DFT results

DFT-LDA gives a neutral As vacancy defect in a sheet of AsSeCl (36-atom simulation cell) (remark: doubtful) an E_vac − EF of 5.85 eV.
PET-MAD-S 1.6 (machine-learned potential) gives Sc2ZnAl (P4/mmm, tetragonal) an elastic stiffness constant C44 of 75.45 GPa, a Voigt-Reuss-Hill Poisson ratio ν_VRH of 0.235, a vL (polycrystal) of 5.878 km/s, a polycrystalline shear wave velocity of 3.461 km/s and a θD^el of 428.7 K.
MS0 predicts that substitutional Pd on the Pt site (next to 6 Mg and 3 Sc) in MgScPt (P31m, trigonal) (substitution level 1/18) has a DOS within ~0.4 eV of EF of 0.705 states/eV per atom.
rVV10 gives substitutional P on the S site in InGaSSe (C2/m, monoclinic) (substitution level 1/6) (remark: doubtful) a total magnetic moment per cell of 0.333 Bohr magnetons and a maximum site-projected spin moment of 0.107 Bohr magnetons.
r2SCAN meta-GGA gives the (10-10) face of Nb6FeAs2 (P-62m, hexagonal) (film 6.1 angstroms in thickness) a surface energy per unit area of 1.80 J/m2.
HSE06 hybrid DFT predicts that a film, in (001) orientation, of CaIn2Ir4Ge4 (thickness ≈ 13 Å, indices referred to the ordered cell) has a theoretical energy gap of 0.00 eV.
r2SCAN meta-GGA predicts that substitutional Bi on the Ca site in potassium calcium trichloride (KCaCl3) (Cmcm, orthorhombic) (substitution level 1/6) has a theoretical width of the largest electronic gap close to EF of 2.573 eV and a theoretical HOMO-LUMO gap of 1.267 eV.
MACE-MPA-0 (machine-learned potential) predicts that Cu5Ag4 (I4/mmm, tetragonal) has a bulk modulus B of 104 GPa.
SCAN predicts that In substituting for Si in Li2CdSiS4 (I-4) (1 in 4) (remark: doubtful: it includes the strain energy of another functional's geometry) has a substitution energy of 2.31 eV.
GGA-PBEsol predicts that substitutional Hg on the Tl site (site 1 of 4) in Tl4SiS4 (Cc, monoclinic) (substitution level 1/16) (remark: doubtful) has a substitution energy of 1.16 eV.
HSE06@PBE predicts that the (010) surface of LiC2HO2 (P-1) (4.7 Å film) has a theoretical minimum direct energy gap of 4.524 eV.
PET-MAD-S 1.6+D3(BJ) (machine-learned potential) predicts that Cd2Zn3SeSTe3 (Cm, monoclinic) has an average volume per atom of 27.4 Å³ per atom.
HISS gives the (100) face of Sc2Pd2Ag (P4/mbm, tetragonal) (film 3.7 angstroms in thickness) (remark: doubtful: it includes the strain energy of another functional's geometry) a surface energy per unit area of 1.49 J/m2.
HSE06 hybrid DFT gives S substituting for Sb (site 6 of 7) in In2Al6AsSb7 (P3m1) (1 in 28) a theoretical HOMO-LUMO gap of 0.000 eV.
SevenNet-0 (machine-learned potential) predicts that PdFe5Pt (Cm, monoclinic) has a θD^el of 322.6 K.
r²SCAN+D3(BJ) predicts that a neutral interstitial B atom in Mg2ScZn9 (C2/m, monoclinic) (36-atom simulation cell) has a DOS within ~0.4 eV of EF of 0.307 states/eV per atom.